Calculated properties

* SiOCH, modeled as methylated amorphous SiO2 with 2.8 Si-CH3 and 1.4 OH per nm², reaction O-H* + B2H6 → O-BH2* + BH3* + H2 (with further changes of bonds), 1.45 nm² slab cell, gas phase at 10 Pa: transition-state theory on ωB97M-V//r2SCAN+rVV10 (remark: not checked against measurements; one patch of a glass that a learned potential made; other bonds change too; the slab may have a lower form) Arrhenius activation energy of desorption of the gaseous product (250 °C) 0.07 eV, log10 of the rate constant of desorption of the gaseous product in s⁻¹ (250 °C) 12.1